{"formula": "tetragonal CuFe₂Ni₃", "sg": "P4/mmm", "case": "(110) in-plane biaxial strain of +1.5%", "xc": "PBEsol", "density of states within about 0.2 eV of the Fermi level [states/eV per atom]": 0.754, "spin polarisation near the Fermi level [%]": -39.99, "largest spin moment on one atom [μB]": 2.528, "energy relative to the unstrained cell [meV/atom]": 3.034, "mean in-plane stress, positive in tension [GPa]": 2.832}
{"formula": "tetragonal Ag₂Pd₅Se", "sg": "I4mm", "case": "lattice fixed to that of Pd₅Ag₂Te", "xc": "optB86b-vdW", "density of states within about 0.2 eV of the Fermi level [states/eV per atom]": 0.572}
{"formula": "A15 InNb₃", "xc": "MS1", "density of states within about 0.2 eV of the Fermi level [states/eV per atom]": 1.480}
{"formula": "hexagonal Ag₂Ge₃", "sg": "P6₃/mmc", "xc": "LDA", "density of states within about 0.2 eV of the Fermi level [states/eV per atom]": 0.440}